DFT results

1. tetragonal AIS, Cu_Ag, 1 in 8: r²SCAN lattice parameter a 5.834 Å, unit-cell parameter c 11.36 Å, average nearest-neighbor distance at the 4-coordinate dopant site 2.347 Å, relative change in volume per atom -1.896 %
2. ordered Cd0.5Hg0.5S0.5Se0.5 (#6), Mg_Cd (site 1 of 2), 1 in 8: GGA-PBEsol substitutional energy -1.4 eV
3. YScGa (#129), (100) facet, 8.5 Å film: HSEsol calculated band-gap energy 0.0 eV
4. MoSiGe (#65): PBEsol+DMFT calculated band-gap energy 0.0 eV